DFT results

| Compound | Space group | Case | Theory | Remark | Result |
|---|---|---|---|---|---|
| AuInAg2 | P4/mmm | - | rSCAN | doubtful | average Fermi velocity 10.18 10⁵ m/s |
| AuCu | Pm-3m | - | OFR2 | doubtful | average Fermi velocity 10.94 10⁵ m/s |
| Ca3Cd | Pm-3m | - | r2SCAN-L | doubtful | average Fermi velocity 3.130 10⁵ m/s |
| ScInGaAl | Pmmm | - | PBEsol | doubtful | average Fermi velocity 5.960 10⁵ m/s |
| L12 PtPd3 | - | - | SCAN | doubtful | average Fermi velocity 2.680 10⁵ m/s |
| hcp Ca | - | - | OFR2 | - | average Fermi velocity 3.776 10⁵ m/s; total energy with respect to the face-centered cubic phase 1.82 meV/atom |
| Zr3Mg | Pmmm | - | PBEsol | doubtful | average Fermi velocity 2.453 10⁵ m/s |
| Ba2CoGa | R3m | - | WC | doubtful | average Fermi velocity 2.015 10⁵ m/s |
| AlYGaSn | Pmmm | - | HSE06 | - | average Fermi velocity 7.470 10⁵ m/s |
| RuIr3 | Pmmm | - | PBEsol | doubtful | average Fermi velocity 5.547 10⁵ m/s |
| CdLaAuGa | F-43m | - | r²SCAN | doubtful | average Fermi velocity 8.751 10⁵ m/s |
| Ni2AuCu | Cmmm | - | LDA | doubtful | average Fermi velocity 2.362 10⁵ m/s |
| NiSn2 | R-3m | constrained to the AuSn2 lattice | r²SCAN | doubtful | average Fermi velocity 7.707 10⁵ m/s |
| Y2PtNi | P4/mmm | - | MS-B86bl | doubtful | average Fermi velocity 6.229 10⁵ m/s |
| PtCu3 | Pm-3m | at 3 GPa | rMS-RPBEl | doubtful | average Fermi velocity 5.406 10⁵ m/s |
| HfAs | R3m | - | r²SCAN | doubtful | average Fermi velocity 3.566 10⁵ m/s |
| V2MoRu | Fm-3m | - | PBEsol | doubtful | average Fermi velocity 3.076 10⁵ m/s |
| Hf2ZnN | R-3m | (0001) in-plane biaxial strain of +1.2% | HSE06 | doubtful | average Fermi velocity 6.167 10⁵ m/s |
| TiHf2Ga | P4/mmm | - | PBEsol | doubtful | average Fermi velocity 2.745 10⁵ m/s |
| HfGe | Cmcm | - | AM05 | doubtful | average Fermi velocity 4.816 10⁵ m/s |
| TiPtNiZn | I-4m2 | - | WC | - | average Fermi velocity 1.649 10⁵ m/s |
| Nb2MnRu | Fm-3m | - | r²SCAN | - | average Fermi velocity 3.619 10⁵ m/s |
| ScZrRuIr | F-43m | - | HSE06 | doubtful | average Fermi velocity 4.407 10⁵ m/s |
| L12 TiPt3 | - | - | r2SCAN+rVV10 | - | average Fermi velocity 2.701 10⁵ m/s |